Crystal & Space group & Case & Functional & Remark & Result \\
\hline
amorphous In-Zn oxide (In:Zn = 1:3) & - & O atom (bonded to 3 In and 2 Zn at 2.04 to 2.56 Å), defect-free, quenched sample 4 & LAK on r²SCAN geometries & such values missed their lab check; a learned potential made the glass & C_Q(¹⁷O) 1.00 MHz \\
gas-phase reaction GeI4 + H2O → GeI3(OH) + HI & - & - & transition-state theory on r²SCAN-D4//PBE0-D3(BJ) & not checked against measurements; the barrier from the reactants' complex may be much higher & log10 of the pseudo-first-order rate coefficient (s⁻¹) at 200 °C under 100 Pa of the co-reactant -7.2; log10 of the pseudo-first-order rate coefficient (s⁻¹) at 300 °C under 100 Pa of the co-reactant -5.4; log10 of the pseudo-first-order rate coefficient (s⁻¹) at 400 °C under 100 Pa of the co-reactant -4.2 \\
the aqueous cleavage of the Ge-H bond of GeH(SiH3)(OH)-H (a cluster model of SiGe) by HF & - & 3 further explicit waters, etchant at 1 mol/L, associative path & PBE0-D3(BJ)/SMD//B3LYP-D4 & this method missed its lab check & Gibbs free energy of the reactant complex relative to the separated reactants at 25 °C 14.2 kJ/mol; free energy of TS1 with respect to the isolated reactants at 25 °C (Ge–F formation with 4 H transfers) 61.9 kJ/mol; relative Gibbs energy of the intermediate adduct (25 °C, separated reactants taken as zero) 15.7 kJ/mol; Gibbs energy ΔG of the second TS (germanium–hydrogen bond cleavage and 4 hydrogen transfers) relative to the separate reactants at 25 °C 118.5 kJ/mol; ΔG of the product complex vs. separated reactants (25 °C) -1.4 kJ/mol \\
MoH2(cyclo[CCHCHCHCH])Cp adsorbed on Si-terminated Mo5Si3(110) & - & - & RPBE//rev-vdW-DF2 & the same calculation in rev-vdW-DF2 missed its lab check & formation energy (reference species: Mo(s), CH$_{4}$(g), H$_{2}$(g)) 13.11 eV \\
model SiOCH: methylated a-SiO$_{2}$, 2.8 Si-CH$_{3}$ nm⁻², 1.4 OH nm⁻² & - & reaction Ru(tmm)(CO)3 → Ru(tmm)(CO)2* + CO (Ru(tmm)(CO)3 = tricarbonyl(trimethylenemethane)ruthenium) at a full inhibitor layer of butanoic acid (bound by nPrCOOH + OH* → C4H7O2* + H2O; 0.7 per nm²), 1.45 nm² cell, gas at 10 Pa & transition-state theory on HSE06-D3(BJ)//r²SCAN+rVV10 & not checked against measurements; an unconfirmed saddle; one patch of a glass that a learned potential made; the slab may have a lower form; with estimated vibrations & activation energy of the reaction from the adsorbed state, from the local Arrhenius slope at 250 °C 1.76 eV; log10(k/s⁻¹) from the adsorbed state at 250 °C -3.9; log10 of the reverse rate constant in s⁻¹ at 250 °C 9.1; log10 of the reactive uptake coefficient at 250 °C -16.4 \\
zinc-blende GaP & F-43m & interstitial Fe & r2SCAN & - & Bader charge on Fe for defect charge state q = +2 0.76 e; Bader charge on Fe for defect charge state q = +1 0.59 e; Bader charge on Fe for defect charge state q = 0 0.37 e \\
fluorinated rutile SnO2(110), with 4.7 terminal F and 4.7 bridging F per nm² & - & etch step *SnF + *O + HF(g) + HF(g) → *SnF-F + *O-H + HF(g) (HF splitting its H-F bond over SnF and O, with a second HF as the proton's relay), 1.29 nm² cell & RPBE//r²SCAN+rVV10 & not checked against measurements; a higher saddle may lie on the way; other bonds change too; sensitive to the slab's thickness; the saddle covers only a later part of the step & overall activation energy (maximum energy rise from any state to any later state, desorption included) 1.82 eV \\
pair of neutral Sr and Te atoms in vacuum & - & lowest electronic state found, relative to the separate atoms & scalar-relativistic Hartree-Fock & not checked against measurements & pair potential V(r) at r = 1.3 Å 86.40 eV; pair potential V(r) at r = 1.4 Å 61.17 eV; pair potential V(r) at r = 1.5 Å 43.65 eV; pair potential V(r) at r = 1.6 Å 31.29 eV; pair potential V(r) at r = 1.8 Å 16.09 eV; pair potential V(r) at r = 2 Å 7.670 eV \\
In2O3 (Ia-3) with Nb on 3.12% of the In sites (9.5×10²⁰ cm⁻³) & - & periodic array of neutral dopants, site beside 6 O, at the undoped r2SCAN lattice, site symmetry 2, no spin-orbit coupling & HSE06 on r²SCAN geometries & not checked against measurements; another form is close in energy, and other methods may prefer it; its carriers just fill a band of the ordered array, and might be free in a random alloy & VBM shift upon doping, with host-core alignment -0.083 eV; remaining spectral weight at the top of the valence band 89 %; Nb-projected weight of the valence-band edge 0.0 %; CBM shift upon doping, with host-core alignment -0.177 eV; unfolded weight at the conduction band edge E$_{c}$ 98 %; Nb share of the CB edge 0.5 % \\
Si2N2O & Cmc21 & vacancy of N, charge +2, spin 1/2, about C1 symmetry, nucleus: Si with 1 O at 1.62 Å and 3 N at 1.71 to 1.75 Å, 2.91 Å from the atom with the most spin & HSE06 & this charge is never the stable one & site spin magnetisation (Voronoi-cell integration) 0.006 electrons; s contribution to the site's PAW-sphere spin magnetisation 0.001 electrons; spin-up minus spin-down p occupation in the atom's PAW sphere 0.003 electrons; integrated d spin density inside the atomic PAW sphere 0.001 electrons \\
O vacancy in amorphous In–Ga–Zn–O with a cation ratio In:Ga:Zn of 2:1:1 & - & 171-atom sample no. 1, Fermi level at the conduction band minimum, against ½O2 & HISS & a learned potential made the glass; not checked against measurements & min. E$_{f}$ over sites (charge state 0) 2.80 eV \\
a-InGaZnO$_{4}$ (cooling rate 270 K/ps) & - & O atom (neighbours Ga at 1.84 Å (which has 4 O), In at 2.15 Å (6 O), In at 2.18 Å (4 O); 3.61 Å from the defect) at an O vacancy holding one H (charge -1; as H on metal; the missing O was bonded to 2 In and 1 Ga; nearest metals In at 1.8 Å, Ga at 2.1 Å, In at 2.4 Å, In at 3.5 Å and Ga at 3.5 Å) & r²SCAN ΔSCF & not checked against measurements; a learned potential made the glass; it may ionize in a larger cell; metals trap two of the electrons, and in HSE06 such forms are almost never as stable as charge +1; without the cell's charged background, about 0.2 eV higher per unit of positive charge & O 1s core-level binding energy shift relative to the O average in the defect-free film -0.72 eV \\
H-precovered Si(001)-(2×1), reaction site excepted, with one C atom in the subsurface directly under the site & - & reaction Si2H6(g) → SiH3* + SiH3* (dissociative adsorption) at the two atoms of one dimer (bare Si and bare Si), 2.36 nm² cell & RPBE//r²SCAN+rVV10 & r2SCAN+rVV10 missed its lab check on barriers; a lower path may exist & activation barrier from the adsorbed state 0.53 eV; transition-state energy relative to the separated reactants 0.68 eV; reverse activation energy 2.47 eV; effective energy barrier (largest climb from any state to any later state on the path) 0.68 eV \\
S substituting for Si at the coincidence interface of tetragonal MoSi2(110) with two sheets of graphene & - & most stable site, one solute atom per 0.71 nm², matched at 4:13 surface cells, rotated by 13.9°, graphene strained by 2.1% and 1.8% & r²SCAN+rVV10 & an idealized interface, with no sites tried inside the graphene & distance from the S solute to the nearest Si atom 2.10 Å; distance from the S solute to the nearest Mo atom 2.45 Å; QTAIM charge of the S solute -1.18 e; S solute Voronoi volume 18.6 Å³ \\
Ru(0001) with 6.0×10¹⁴ Cl/cm² on its terrace & - & etch step *RuCl2 + *Cl → RuCl3(g) (the Ru is an adatom, and takes Cl from the terrace), 1.01 nm² cell & r²SCAN+rVV10 & not checked against measurements; the product is barely a minimum & reaction energy to the adsorbed products, before desorption 0.09 eV \\
gas-phase reaction Ru(acnac)2 → Ru(acnac) + acnac & - & acnac: 4-methylamino-3-penten-2-onato & ωB97M(2)//PBE0-D3(BJ) & not checked against measurements & bond dissociation enthalpy, ΔH_298 451.4 kJ/mol \\
corundum (alumina) & - & substitutional lanthanum on the aluminum site, charge +2, spin 1, about C1 symmetry, nucleus: Al with 5 O at 1.78 to 2.01 Å, 2.25 Å from the atom with the most spin, mean of 2 alike & r²SCAN on HSE06 geometries & - & ²⁷Al quadrupolar coupling constant -7.81 MHz; site spin magnetisation (Voronoi-cell integration) -0.004 electrons \\
amorphous In-Ga-Zn oxide (In:Ga:Zn = 4:1:1) & - & In atom (with a share of the trapped electrons; neighbours O at 2.10, 2.15, 2.18 and 2.33 Å; nearest metal In at 3.04 Å; 5.82 Å from the defect) at interstitial H (charge -1; as a hydroxyl; nearest metals Ga at 2.4 Å, In at 2.6 Å, In at 2.7 Å, In at 2.8 Å and In at 3.2 Å) & r2SCAN & not checked against measurements; a learned potential made the glass; metals trap two of the electrons, and in HSE06 such forms are almost never as stable as charge +1; includes a lasting rearrangement of the glass; without the cell's charged background, about 0.2 eV higher per unit of positive charge; with the core hole its sign may differ & In 1s binding energy shift without final-state effects, relative to the In average in the defect-free film 0.10 eV; ΔE$_{B}$(In 1s, initial state) with respect to the same site in the defect-free cell 0.01 eV \\
the Σ37 (743)[-111] symmetric tilt grain boundary in bcc Nb & - & - & PBEsol & the same calculation in r2SCAN missed its lab check; may depend on the cell's size & grain boundary energy 0.752 J m-2 \\
gaseous SnClI & - & name: chloroiodotin & ωB97M-V without VV10//ωB97X-D3(BJ) & not checked against measurements & mean static electronic polarisability 13.9 Å³ \\
NH$_{2}$/H-terminated AlN(10-10) (one NH$_{2}$ on each surface Al, one H on each surface N) & - & band of the antisymmetric N-H stretch of weakly hydrogen-bonded NH2 bonded to Al and Hf (one mode per cell) at the reacting site after the step N-H* + Hf(NEtMe)4 → N-Hf(NEtMe)3* + HNEtMe, 0.9 nm² cell & PBEsol & the product may have lower forms & harmonic frequency 3336 cm-1 \\
(-111) surface of monoclinic ZrO$_{2}$, bare at first, then loaded with 10.5 HCl per nm² & - & 1.33 nm² cell & r²SCAN+rVV10 & a rebuilt layer, which a real surface needn't reach; from a provisional projection & arithmetic mean of the H-O ICOHP over added H atoms bonded to 1 O -8.30 eV; average covalent bond order ICOBI between H and O for newly added H bonded to 1 O 0.66 \\
gas-phase reaction AlCl3(NMe3) → AlCl3 + NMe3 & - & - & ωB97M-V//PBE0-D3(BJ) & this method missed its lab check & bond dissociation enthalpy, ΔH_298 183.9 kJ/mol; reaction Gibbs energy, Δ$_{r}$G, at T = 298 K and p = 1 bar 132 kJ/mol; reaction Gibbs energy, Δ$_{r}$G, at T = 500 K and p = 1 bar 96 kJ/mol; reaction Gibbs energy, Δ$_{r}$G, at T = 700 K and p = 1 bar 61 kJ/mol \\
amorphous Si3N4 with 4.3 NH2 and 4.3 NH per nm² & - & reaction N-H* + Si2Cl6 → N-Si(SiCl3)Cl2* + HCl, 1.16 nm² cell & rev-vdW-DF2//r²SCAN+rVV10 & not checked against measurements; its edge-sharing tetrahedra may be unusually reactive; one patch of a glass that a learned potential made; the adsorbed by-product has given its proton to another atom; the slab has a lower form & ΔE$_{rxn}$ (separated reactants → adsorbed products) -1.12 eV; by-product desorption energy 0.81 eV \\
bare Cu(111) & - & tetrakis(dimethylamido)hafnium adsorbed on a full inhibitor layer of pivalic acid (bound by tBuCOOH → C5H9O2* + ½ H2; 3.4 per nm²), 1.48 nm² cell, gas at 10 Pa & transition-state theory on r²SCAN+rVV10 & not checked against measurements; with estimated vibrations & base-10 logarithm of the equilibrium fractional coverage of the intact adsorbate at 250 °C, without reactions -10.1 \\
polar o-ZrO$_{2}$ with 12.5% of the cations replaced by Yb and 3.12% of the O sites left vacant as compensation & - & stress-free, one quasi-random Zr28Yb4O62 cell, single domain, axis 1 the long one and 3 along the polarization as counted from fluorite & r²SCAN+rVV10 & not checked against measurements; functionals disagree widely & piezoelectric coefficient e$_{33}$ -0.49 C m⁻² \\
the gas-phase ion-pair formation e⁻ + IrCp(CO)(N2) → IrCp(N2)⁻ + CO⁺ + e⁻ & - & - & PBE0-D3(BJ)//ωB97X-D3(BJ) & not checked against measurements & thermodynamic threshold energy at 0 K 15.66 eV \\
surface-bound SiIOH on (10-11)-oriented hexagonal MoSi$_{2}$ with silicon termination & - & - & rev-vdW-DF2 & this method missed its lab check & E$_{f}$ (vs. H$_{2}$O(g), SiH$_{4}$(g), HI(g), H$_{2}$(g)) -2.72 eV \\
cyclo[CH(CH3)CH2CH2CH2CH2] adsorbed on Si-terminated PtSi(011) (axes b < a < c) & - & - & detailed balance with unit sticking on rev-vdW-DF2 & this method missed its lab check on binding energies & log₁₀ of the desorption rate coefficient in s⁻¹ at 200 °C 11.4; log₁₀ of the desorption rate coefficient in s⁻¹ at 300 °C 12.2; log₁₀ of the desorption rate coefficient in s⁻¹ at 400 °C 12.7 \\
HNEt2 adsorbed on bare W(110) & - & coverage 0.88 per nm², intact & r²SCAN+rVV10 & - & energy cost of deforming the surface to its adsorbed geometry 0.13 eV; E(adsorbate in adsorbed geometry) − E(relaxed free adsorbate) 0.16 eV; interaction energy (E$_{int}$) of the distorted fragments, adsorbate and surface -1.89 eV; adsorption energy contribution from nonlocal vdW correlation -0.51 eV \\
non-polar orthorhombic (Pbcn) HfO2 with Zr on 50% of the cation sites, with the dopants filling adjacent cation planes in turn, normal to the polar phase's a axis & - & stress-free, Hf16Zr16O64 cell & r²SCAN+rVV10 & - & average volume per cation 36.69 Å³ \\
Ge-O bond breaking by F⁻(aq) in GeO$_{2}$ modeled as a Ge(OH)$_{3}$-OGe(OH)$_{3}$ cluster & - & 3 further explicit waters, etchant at 1 mol/L, associative path & PBE0-D3(BJ)/SMD//B3LYP-D4 & this method missed its lab check & overall free-energy barrier ΔG‡ (25 °C, largest climb from the reactants or any earlier minimum) 53.5 kJ/mol; log10 of the Eyring rate constant per bond (s⁻¹) at 25 °C and 1 M etchant 3.4 \\